DFT results

crystal	symmetry	case	method	remark	result
polar o-phase (Pca21) HfO2 containing uncompensated O vacancies at a site concentration of 3.12%	-	monodomain (111) film under -2% biaxial epitaxial strain, Hf32O62 cell, long axis along 1, polarization (relative to fluorite) along 3	PBEsol	not checked against measurements	C11 428 GPa; C22 396 GPa; C33 355 GPa; C23 134 GPa; C13 136 GPa; C12 181 GPa
antiparallel bilayer of ZrS2 on H-MoTe2 with its upper layer shifted 7/12 of the cell's long diagonal from AbA AcB stacking	-	sites lettered from the bottom, anions in capitals, strained to a common lattice, AbA BaC is at 1/3	r²SCAN+rVV10	not checked against measurements; rough, as the gap is nearly or fully closed	relative stacking energy (AbA BaC set to zero) -2.86 meV per unit cell; vertical distance between the nearest atomic planes of adjacent layers 3.297 Å; change in electrostatic potential from the bottom vacuum to the top vacuum -287.4 mV
amorphous SiO2 with 4.1 OH per nm²	-	etch step (*O)2SiF(OH) + HF(g) + HF(g) → (*O)SiF2(OH) + *OH + HF(g) (HF breaking the Si-O back bond, with a second HF as the proton's relay), at a site where one Si atom starts bonded to F at 1.59, O at 1.59, O at 1.61, O at 1.63 Å, 1.45 nm² cell	rev-vdW-DF2//r²SCAN+rVV10	r2SCAN+rVV10 missed its lab check on barriers; one patch of a glass that a learned potential made; one site of one small amorphous model; the reference surface relaxed to a lower form; the surface is metastable, as it has a lower form	activation energy from the adsorbed state 0.86 eV; energy of the TS referenced to the separated reactants -0.22 eV; reverse activation energy from the adsorbed products 0.66 eV
coherently strained Ag on Ta(110)	-	-	r²SCAN+rVV10	-	lower principal misfit strain (positive if stretched) (against its own fcc (111)) -6.7 %; higher principal misfit strain (positive if stretched) (against its own fcc (111)) 14.3 %; biaxial misfit strain relative to bcc (110) at equal atomic volume (tensile positive) 1.8 %
amorphous In-Zn oxide (In:Zn = 1:3)	-	Zn atom (bonded to 4 O; to 5 O without the defect; 2.60 Å from the defect) at an O vacancy holding one H (charge +1; as H on metal; the missing O was bonded to 2 In and 2 Zn; nearest metals Zn at 1.8 Å, In at 2.2 Å, In at 2.4 Å, Zn at 2.6 Å and Zn at 3.0 Å)	r²SCAN	not checked against measurements; a learned potential made the glass; without the cell's charged background, about 0.2 eV higher per unit of positive charge; with the core hole its sign may differ	initial-state Zn 1s core-level shift (CLS) from the mean Zn binding energy in the defect-free film -0.06 eV; defect-induced initial-state shift in the Zn 1s binding energy of the same atom 0.23 eV
melt-quenched amorphous InGaZnO4 (quench rate 3 K/ps)	-	O atom (bonded to 2 In and 1 Zn; 3.36 Å from the defect) at an O vacancy (charge +2; the missing O was bonded to 1 In and 2 Ga; nearest metals Ga at 2.4 Å, Zn at 2.7 Å, Ga at 2.7 Å, In at 2.8 Å and Zn at 2.8 Å)	r²SCAN	not checked against measurements; a learned potential made the glass; without the cell's charged background, about 0.2 eV higher per unit of positive charge; with the core hole its sign may differ	initial-state O 1s core-level shift (CLS) from the mean O binding energy in the defect-free film -0.48 eV; defect-induced initial-state shift in the O 1s binding energy of the same atom 0.01 eV
gas-phase ion-pair formation e⁻ + SeH(OMe) → Se(OMe)⁺ + H⁻ + e⁻	-	-	CCSD(T)//ωB97X-D3(BJ)	not checked against measurements	thermochemical threshold E_th(0 K) 10.99 eV
monoclinic HfO2	P21/c	Ru on Hf's site, charge -3, spin 1/2, about C1 symmetry, nucleus: O with 3 Hf at 2.05 to 2.15 Å, 3.11 Å from the atom with the most spin	HSE06	this charge is never the stable one	oxygen-17 hyperfine interaction tensor eigenvalue closest to zero -7.01 MHz; principal component of A(¹⁷O) with the second-largest magnitude -7.07 MHz; largest-magnitude principal value of the ¹⁷O hyperfine tensor -15.2 MHz; core contribution to the ¹⁷O Fermi contact term 1.91 MHz
GaN, layered hexagonal, buckling suppressed by constraint, cation-site dopants Mg (12.5%) and Zr (12.5%)	-	no applied stress, one SQS realization with cell contents Ga36Mg6Zr6N48	PBEsol	not checked against measurements	relative energy with respect to the wurtzite phase 255.6 meV per formula unit
GaSb	F-43m	Ge on Sb's site at the antiphase boundary on (110), charge -1, relative to its site in the bulk	HSE06 on r²SCAN geometries (VASP)	not checked against measurements	site energy ΔE with a coordination shell of 3 Ga and 1 Sb, 1.2 Å from the central plane of the planar defect -0.123 eV; E_seg (3.2 Å from the fault midplane, coordinated by 4 Ga) 0.024 eV
c-indium oxide	-	Zr_In center, In position of site symmetry C2, defect charge +1, defect density 1E20/cm³, electron-phonon scattering not included	HSE06 (partly with r²SCAN force constants) + T-matrix and Boltzmann transport	the same calculation in r2SCAN missed its lab check on dopants that give free carriers; the defect's scattering is probably a little low	mode-averaged phonon-defect scattering rate at ν = 0.5 THz 0.0032 ns⁻¹; mode-averaged phonon-defect scattering rate at ν = 1 THz 0.056 ns⁻¹; mode-averaged phonon-defect scattering rate at ν = 1.5 THz 0.31 ns⁻¹; mode-averaged phonon-defect scattering rate at ν = 2 THz 1.1 ns⁻¹; mode-averaged phonon-defect scattering rate at ν = 3 THz 11 ns⁻¹; mode-averaged phonon-defect scattering rate at ν = 4 THz 17 ns⁻¹
gas-phase ion-pair formation e⁻ + tmeda → CH2NMe2⁺ + CH2NMe2⁻ + e⁻	-	parent molecule: tetramethylethylenediamine	PBE0-D3(BJ)//ωB97X-D3(BJ)	not checked against measurements	thermochemical threshold E_th(0 K) 8.90 eV